First-principles data

Crystal & Symmetry & System & Functional & Remark & Result \\
\hline
Zr2PtS6 & P-31m & (0001) biaxial strain, ε = +1% & vdW-DF3-opt1 & - & strain-induced change in total energy 1.533 meV atom⁻¹; mean biaxial stress (tension positive) 1.203 GPa \\
LaCe2Fe3Ge9 & Fmm2 & (001) biaxial strain, ε = +1.5% & PET-OMat-S (machine-learned potential) & - & strain-induced change in total energy 4.697 meV atom⁻¹; mean biaxial stress (tension positive) 2.590 GPa \\
YScIn2N4 & R3m & (0001) biaxial strain, ε = +1% & MACE-MPA-0 (machine-learned potential) & - & strain-induced change in total energy 2.854 meV atom⁻¹; mean biaxial stress (tension positive) 3.429 GPa \\
indium monoantimonide & Cmcm & +2% equibiaxial strain in (100), other strain components zero & PET-OMat-S (machine-learned potential) & - & strain-induced change in total energy 6.039 meV atom⁻¹; mean biaxial stress (tension positive) 1.510 GPa \\
Fe4CoNi2 & Fmm2 & (001) biaxial strain, ε = +3% & PET-OMat-S (machine-learned potential) & - & strain-induced change in total energy 17.49 meV atom⁻¹; mean biaxial stress (tension positive) 7.852 GPa \\
rhombohedral barium bismuth oxide & R-3 & uniaxially strained by -3% along [0001] & PBEsol & - & strain-induced change in total energy 6.118 meV atom⁻¹; uniaxial stress σ (positive in tension) -3.889 GPa \\
Mn3Fe2Co2 & Fmmm & +0.8% uniaxial strain along [001] & PET-OMat-S (machine-learned potential) & - & strain-induced change in total energy 0.455 meV atom⁻¹; uniaxial stress σ (positive in tension) 1.651 GPa \\
Pt2CoRu5Al8 & I4/mmm & (100) biaxial strain, ε = -2% & CHGNet 0.3.0 (machine-learned potential) & - & strain-induced change in total energy 7.703 meV atom⁻¹; mean biaxial stress (tension positive) -4.755 GPa \\
WSSe & P-6m2 & (0001) biaxial strain, ε = -1% & rev-vdW-DF2 & - & strain-induced change in total energy 3.294 meV atom⁻¹; mean biaxial stress (tension positive) -2.682 GPa \\
Hf2Ge & I4/mcm & uniaxially strained by +1% along [001] & MACE-MPA-0 (machine-learned potential) & - & strain-induced change in total energy 1.112 meV atom⁻¹; uniaxial stress σ (positive in tension) 1.833 GPa \\
MgHg3S4 & R3m & +3% biaxial strain in the (11-20) plane & r2SCAN & - & strain-induced change in total energy 11.93 meV atom⁻¹; mean biaxial stress (tension positive) 2.569 GPa \\
MgHg5Te6 & P3m1 & uniaxially strained by +1.5% along [11-20] & SevenNet-l3i5 (machine-learned potential) & - & strain-induced change in total energy 0.745 meV atom⁻¹; uniaxial stress σ (positive in tension) 0.431 GPa \\
Si3Ge7 & I-4m2 & uniaxially strained by +2.4% along [100] & r2SCAN & - & strain-induced change in total energy 5.455 meV atom⁻¹; uniaxial stress σ (positive in tension) 3.409 GPa \\
Ba2TiSnO6 & Fm-3m & -2.25% biaxial strain in the (001) plane, other dimensions held & rigid-ion Morse (force field) & - & strain-induced change in total energy 16.45 meV atom⁻¹; mean biaxial stress (tension positive) -9.314 GPa \\
Rh2RuAl4 & R3m & (0001) biaxial strain, ε = -1% & r2SCAN & - & strain-induced change in total energy 3.080 meV atom⁻¹; mean biaxial stress (tension positive) -3.489 GPa \\
Cs4Au2AsP & Amm2 & uniaxially strained by -1.6% along [100] & PET-OMAD-S (machine-learned potential) & - & strain-induced change in total energy 0.420 meV atom⁻¹; uniaxial stress σ (positive in tension) -0.242 GPa \\
Zr2TaNbGe2 & Immm & (001) biaxial strain, ε = +1.2% & r2SCAN & - & strain-induced change in total energy 5.213 meV atom⁻¹; mean biaxial stress (tension positive) 3.693 GPa \\
antifluorite magnesium methanide & - & uniaxially strained by -2% along [111] & PBEsol+D3(BJ) & - & strain-induced change in total energy 2.831 meV atom⁻¹; uniaxial stress σ (positive in tension) -3.526 GPa \\
Cu2AuGaSe4 & I-42m & (100) biaxial strain, ε = -2% & PET-OMat-S (machine-learned potential) & - & strain-induced change in total energy 1.922 meV atom⁻¹; mean biaxial stress (tension positive) -0.692 GPa \\
Cs2RbKCd4P4 & C2/m & (010) biaxial strain, ε = +1% & PET-OMat-S (machine-learned potential) & - & strain-induced change in total energy 1.102 meV atom⁻¹; mean biaxial stress (tension positive) 0.521 GPa \\
Ti2Fe2Rh2GaAl & P-4m2 & [100]–[001] shear strain: +2.25% & PET-OMat-S+D3(BJ) (machine-learned potential) & - & strain-induced change in total energy 2.416 meV atom⁻¹; shear stress τ 2.672 GPa \\
Pt4NiCu3 & P4/mmm & +3% uniaxial strain along [100] & PET-OMat-S (machine-learned potential) & - & strain-induced change in total energy 4.792 meV atom⁻¹; uniaxial stress σ (positive in tension) 3.836 GPa \\
Co3GaAl2In & C2/m & (001) biaxial strain, ε = -4.5% & PBEsol & doubtful & strain-induced change in total energy 64.78 meV atom⁻¹ \\
Y3ZnGa2 & I4/mmm & +1.5% biaxial strain in the (001) plane & SevenNet-0 (machine-learned potential) & - & strain-induced change in total energy 2.174 meV atom⁻¹; mean biaxial stress (tension positive) 1.009 GPa \\
Cd3ZnS2Te2 & R3m & (0001) biaxial strain, ε = -1% & Stillinger-Weber (force field) & - & strain-induced change in total energy 1.811 meV atom⁻¹; mean biaxial stress (tension positive) -1.061 GPa \\
Sr4PdAu3 & Pmm2 & +0.75% uniaxial strain along [001] & PBEsol & - & strain-induced change in total energy 0.219 meV atom⁻¹; uniaxial stress σ (positive in tension) 0.380 GPa \\
Zr4N3 & Cmmm & (001) biaxial strain, ε = +2.4% & PET-OMAD-S (machine-learned potential) & - & strain-induced change in total energy 16.95 meV atom⁻¹; mean biaxial stress (tension positive) 8.352 GPa \\
hexagonal La2O2S & P-3m1 & -3% uniaxial strain along [1-100] & PBEsol & - & strain-induced change in total energy 6.848 meV atom⁻¹; uniaxial stress σ (positive in tension) -3.667 GPa \\
RuGaCl6 & R-3 & (0001) biaxial strain, ε = -1.5% & CHGNet 0.3.0 (machine-learned potential) & - & strain-induced change in total energy 0.956 meV atom⁻¹; mean biaxial stress (tension positive) -0.398 GPa \\
Pd7Ge & Fm-3m & +2.4% equibiaxial strain in (001), other strain components zero & GFN1-xTB (tight binding) & - & strain-induced change in total energy 15.18 meV atom⁻¹; mean biaxial stress (tension positive) 5.932 GPa \\
HfZr2NiSi4 & Pm & (010) biaxial strain, ε = -2.25% & MACE-MPA-0 (machine-learned potential) & - & strain-induced change in total energy 11.58 meV atom⁻¹; mean biaxial stress (tension positive) -5.174 GPa \\
monoclinic hafnium(IV) oxide & - & [010]–[001] shear strain: +4.5% & PET-MAD-S 1.6 (machine-learned potential) & - & strain-induced change in total energy 7.153 meV atom⁻¹; shear stress τ 4.401 GPa \\